DFT-r2SCAN run on Sm2(CN2)3 (C2/m) finished: energy separation ΔE to the next valence band = 0.39 eV
r²SCAN+rVV10 run on SbClF3 (Pm) finished: energy separation ΔE to the next valence band = 0.41 eV
DFT-r2SCAN run on aluminium iodate (P63) finished: energy separation ΔE to the next valence band = 0.00 eV
r²SCAN+rVV10 run on C29H33BNO2P (P1) finished: energy separation ΔE to the next valence band = 0.05 eV
r²SCAN+rVV10 run on LiY4BiS8 (R3m) finished: energy separation ΔE to the next valence band = 0.61 eV
DFT-r2SCAN run on Tm3O4Cl (Cmcm) finished: energy separation ΔE to the next valence band = 0.00 eV
DFT-r2SCAN run on Ca4MgSi2N6 (Fddd) finished: energy separation ΔE to the next valence band = 0.06 eV
DFT-r2SCAN run on Ga2SbP (I-42d) finished: energy separation ΔE to the next valence band = 0.03 eV
r²SCAN+rVV10 run on SrSn3I8 (R-3m) finished: energy separation ΔE to the next valence band = 0.01 eV
DFT-r2SCAN run on Li4Mo5O17 (P-1) finished: energy separation ΔE to the next valence band = 0.00 eV
r²SCAN+rVV10 run on C17H16AgClN2 (P-1) finished: energy separation ΔE to the next valence band = 0.18 eV
r²SCAN+rVV10 run on Ra3SrSe4 (Cmmm) finished: energy separation ΔE to the next valence band = 0.00 eV
DFT-r2SCAN run on La3AuSnS7 (P63) finished: energy separation ΔE to the next valence band = 0.00 eV
DFT-r2SCAN run on AgNbO3 (Pm-3m) finished: energy separation ΔE to the next valence band = 0.33 eV
r²SCAN+rVV10 run on C15H9BrClN2O3Re (P-1) finished: energy separation ΔE to the next valence band = 0.00 eV
r²SCAN+rVV10 run on KTl2Cl3 (Immm) finished: energy separation ΔE to the next valence band = 0.37 eV